Computed values

crystal, theory, remark, result
*CH₃NCH₂ + *O → *CH₃NCH + *OH on Mo(321), harmonic transition-state theory on optB88-vdW//rev-vdW-DF2, the same calculation in rev-vdW-DF2 missed its lab check on barriers, "lg(kf/s⁻¹) at 200 °C, site-normalised, unit coverages -1.0; lg(kf/s⁻¹) at 300 °C, site-normalised, unit coverages 1.4; lg(kf/s⁻¹) at 400 °C, site-normalised, unit coverages 3.1; log10 of the backward rate constant in site⁻¹ s⁻¹ at 300 °C and unit coverages 3.7"
"loss of one O atom from adsorbed CO₂ to the Ru(101̄1) surface, leaving CO* and O*", harmonic transition-state theory on rev-vdW-DF2, this method missed its lab check on barriers, log10 k_fwd (s⁻¹) at 200 °C 11.3; log10 k_fwd (s⁻¹) at 300 °C 11.7; log10 k_fwd (s⁻¹) at 400 °C 12.1; log10 of the backward rate constant in site⁻¹ s⁻¹ at 300 °C and unit coverages -0.5; log10 of the reactive uptake coefficient per gas-surface collision at T = 300 °C 0.0